First-principles data

Q: What does r2SCAN give for a neutral Ni-on-Si antisite (NiSi) in NiSi2 (nickel disilicide) [Fm-3m] (24 atoms per supercell)?
A: The N(E) within ~0.4 eV of EF is 0.295 states/eV per atom.

Task: estimate the r2SCAN result for a substitutional C impurity at the N site (C_N) (next to 6 Nb) in Nb3VN4 [P-6m2] (25% C substitution).
Answer: N(E) within ~0.4 eV of EF 0.341 states/eV per atom

Q: What does MACE-MPA-0 (machine-learned potential) give for the (1 0 0) facet of PdNiSi2 [Pmn2_1] (10.1-Å-thick slab)?
A: The E_surf is 1.54 J m-2.

Task: estimate the r2SCAN result for a substitutional Pb impurity at the Sb site (PbSb) in aurostibite (gold diantimonide) (1 out of 16).
Answer: N(E) within ~0.4 eV of EF 0.407 states/eV per atom

Task: estimate the PBEsol result for the (11-20) facet of wurtzite cadmium telluride [P6_3mc] (6.9-Å-thick slab).
Answer: ionisation energy 5.48 eV
Measurements on CdTe (phase not stated) find an ionisation energy of 5.78 eV (photothreshold).

Task: estimate the LDA result for a 2D sheet of ordered In0.5Ga0.5Se [R3m] (2-layer-thick film).
Answer: mh* (harmonic average over directions) 1.799 m_0

Task: estimate the PBE0@PBE result for P substituting for O (site 1 of 3) in Ta2O5 [C2/m] (5% P).
Answer: theoretical HOMO-LUMO gap 2.196 eV, net magnetic moment of the simulation cell (spin only) 1 μB and largest local magnetic moment (spin contribution) 0.287 μB

Task: estimate the SevenNet-l3i5 (machine-learned potential) result for Ni7Ag [Fm-3m].
Answer: formation energy 0.16 eV/atom

Q: What does PBEsol give for the (0001) facet of C40 vanadium disilicide [P6_222] (4.2-Å-thick slab)?
A: The N(E) within ~0.2 eV of EF is 0.799 states/eV per atom.

Q: What does LDA give for the (001) surface of high-temperature clinoenstatite (MgSiO3) [C2/c] (7.4 Å film)?
A: The ionisation energy is 6.24 eV.

Q: What does MS2 give for a neutral Ag-on-In antisite (AgIn) in double perovskite cesium silver indium bromide (40 atoms per supercell)?
A: The theoretical HOMO-LUMO gap is 0.000 eV.

Q: What does PBEsol give for the (11-20) facet of AgAl [R-3m] (7.3-Å-thick slab)?
A: The average nearest-neighbor distance ⟨dNN⟩ is 2.716 Å, the film thickness measured between the outermost atomic centers is 5.800 Å and the minimum distance between any two atoms is 2.690 Å.

Q: What does r2SCAN+rVV10 give for NbWMoReS8 [Pmm2]?
A: The cell volume per atom is 18.1 Å^3/atom.

Q: What does r2SCAN give for a substitutional Sb impurity at the Se site (SbSe) (next to 1 Hg and 3 Mg) in ordered Hg0.5Mg0.5Se [P6_3mc] (1 out of 16)?
A: The substitution energy E_sub is 2.93 eV.

Q: What does MACE-MPA-0 (machine-learned potential) give for the (0 0 1) facet of Au2Ni3Sn2 [C2/m] (5.0-Å-thick slab)?
A: The E_surf is 0.84 J m-2.

Q: What does PET-MAD-S 1.6 (machine-learned potential) give for InGaS3 [R32]?
A: The cell volume per atom is 20.2 Å^3/atom.

Task: estimate the PET-OMat-S (machine-learned potential) result for CdSiCTe [R3m].
Answer: formation energy 0.60 eV/atom

Task: estimate the revPBE result for the (1 1 0) facet of SrPdCdGa2 [P4/nmm] (6.6-Å-thick slab).
Answer: theoretical E_gap 0.00 eV

Task: estimate the LDA result for the (100) surface of MoAs2 [C2/m] (3.9 Å film).
Answer: N(E) within ~0.2 eV of EF 0.707 states/eV per atom

Task: estimate the PBE result for a neutral W vacancy in a sheet of TaNbW2S8 (36-atom cell) (remark: doubtful).
Answer: N(E) within ~0.4 eV of EF 0.501 states/eV per atom

Q: What does PBE give for the (0 0 1) facet of stishovite (silicon dioxide) [P4_2/mnm] (5.4-Å-thick slab)?
A: The E_surf is 0.70 J m-2.
Experiment gives SiO2 (amorphous) a mean surface energy of 0.27 J/m² (surface enthalpy).

Q: What does LDA give for the (1 1 0) facet of tetragonal silver indium diselenide (8.6-Å-thick slab)?
A: The electron affinity χ is 4.68 eV.

Q: What does PBEsol give for ordered Zr0.5Ti0.5N [R-3m]?
A: The N(E) within ~0.4 eV of EF is 0.396 states/eV per atom.

Task: estimate the SevenNet-0 (machine-learned potential) result for ordered Mg0.25Zn0.75O [Pm].
Answer: formation energy -1.77 eV/atom